First-principles data

- Pb2CdH6 (I4/mmm): WC density of states within about 0.2 eV of the Fermi level 0.117 states/eV per atom
- GaPd (Pm-3m): MS2 density of states within about 0.2 eV of the Fermi level 0.335 states/eV per atom, mean Fermi velocity 8.840 10⁵ m/s
- CsHg (Pm-3m): r2SCAN meta-GGA density of states within about 0.2 eV of the Fermi level 1.197 states/eV per atom, mean Fermi velocity 4.654 10⁵ m/s, shear modulus (Hill average) 4.02 GPa, Young's modulus (Hill average) 10.38 GPa, Poisson's ratio (Hill average) 0.289, longitudinal speed of sound in a polycrystal 1.506 km/s
- Co4CuPd (P-6), cell parameters taken from Co4NiCu: DFT (PBEsol) density of states within about 0.2 eV of the Fermi level 0.866 states/eV per atom, spin polarisation near the Fermi level -68.49 %, largest spin moment on one atom 1.652 μB, magnetocrystalline anisotropy (positive for an easy axis) 0.030 meV/atom, magnetocrystalline anisotropy per volume (positive for an easy axis) 0.459 MJ/m³, orbital moment of the most magnetic element 0.062 μB
- Si3Sn5 (P-4m2), +3.38% [110]/[001] shear strain: HSE06 hybrid DFT density of states within about 0.2 eV of the Fermi level 0.028 states/eV per atom
- Co6CrV (P-6m2): r2SCAN meta-GGA density of states within about 0.2 eV of the Fermi level 0.924 states/eV per atom, shear modulus (Hill average) 153.4 GPa, Young's modulus (Hill average) 390.5 GPa, elastic constant C11 510.7 GPa, elastic constant C12 183.8 GPa, elastic constant C13 156.4 GPa
- FeGa5Nb (P4/mmm), cell parameters taken from ZrFeGa5: r2SCAN meta-GGA density of states within about 0.2 eV of the Fermi level 0.473 states/eV per atom
- GaIn4Sb5 (R-3m), under 1 GPa: EV93 density of states within about 0.2 eV of the Fermi level 0.581 states/eV per atom
- Mn4N (Pm-3m): HSE06 hybrid DFT density of states within about 0.2 eV of the Fermi level 0.528 states/eV per atom, spin polarisation near the Fermi level -7.00 %, largest spin moment on one atom 3.905 μB [experiment: ordered moment = 3.8 μB (for Mn, 1a site)]
- BaGa6Ir (P4/mmm): r2SCAN meta-GGA density of states within about 0.2 eV of the Fermi level 0.353 states/eV per atom
- AgLaS (P4/nmm): mBEEF density of states within about 0.2 eV of the Fermi level 0.149 states/eV per atom
- Cu3Au-type Pt3Sn, +3.6% [110]/[001] shear strain: HSE06 hybrid DFT density of states within about 0.2 eV of the Fermi level 0.220 states/eV per atom, mean Fermi velocity 3.814 10⁵ m/s, energy relative to the unstrained cell 6.029 meV/atom, shear stress 3.291 GPa